Computed values

Task: estimate the PET-OMat-S (machine-learned potential) result for W3MoC4 (space group Pmm2) (remark: without LO-TO splitting).
Answer: highest optical phonon frequency at Γ 753 cm^-1

Task: estimate the PBEsol result for orthorhombic zinc monoarsenide (remark: without LO-TO splitting).
Answer: highest optical phonon frequency at Γ 251 cm^-1

Q: What does PBEsol give for In4GaAsSb4 (space group R3m) (remark: without LO-TO splitting)?
A: The highest optical phonon frequency at Γ is 206 cm^-1.

Task: estimate the PBEsol result for SrLa2AlO (space group P4/mmm) (remark: without LO-TO splitting).
Answer: highest optical phonon frequency at Γ 349 cm^-1

Q: What does rVV10 give for I8BrCl3 (space group P1) (remark: without LO-TO splitting)?
A: The highest optical phonon frequency at Γ is 286 cm^-1.

Q: What does HISS give for CsYIn2Br6 (space group R3) (on the lattice of CsLaIn2Br6) (remark: without LO-TO splitting)?
A: The highest optical phonon frequency at Γ is 180 cm^-1.

Task: estimate the BEEF-vdW result for LaFBr2 (space group P6_3/mmc) (remark: without LO-TO splitting).
Answer: highest optical phonon frequency at Γ 281 cm^-1

Q: What does vdW-DF-cx give for MgPb3S4 (space group P3m1) (remark: without LO-TO splitting)?
A: The highest optical phonon frequency at Γ is 320 cm^-1.